Computed values

1. indium germanate (Fd-3m): HSE06 calculated band gap 3.1 eV [lab value: In2Ge2O7 (C2/m): band gap = 4.43 eV]
2. Sr4PtO6 (R-3c): HSE06 calculated band gap 4.0 eV
3. CaF2 (Pnma): DD-r2SCANH calculated band gap 13.3 eV [lab value: CaF2 (Fm-3m): band gap = 12.1 eV]
4. Ag3SbSe2S2 (C2): HSE06 calculated band gap 1.1 eV
5. NiMnF6 (R-3): HSE06 calculated band gap 3.8 eV
6. Cd15CrSi16N32 (P1): HSE06 calculated band gap 1.9 eV
7. Lu2RhHg (P4/mmm): r²SCAN calculated band gap 0.0 eV
8. ZnBeGe2N4 (I-4): r²SCAN calculated band gap 2.9 eV
9. TlAsO3 (R-3): r²SCAN calculated band gap 3.2 eV
10. Ga2GeS (I-42d): HSE06 calculated band gap 1.6 eV
11. Na2RuONBr5 (Pnma): r2SCAN+rVV10 calculated band gap 1.9 eV
12. YBi15O24 (Pm): HSE06 calculated band gap 2.4 eV
13. Li2BaSiS4 (I-42m): HSE06 calculated band gap 3.7 eV
14. magnesium zirconate (R3c), start: r²SCAN: GW (G0W0 from r2SCAN) calculated band gap 7.2 eV
15. PbTb2I2 (P-3m1): HSE06 (remark: 4f levels left out) calculated band gap 0.2 eV
16. Ba3Bi2RuO9 (P-1): HSE06 calculated band gap 1.3 eV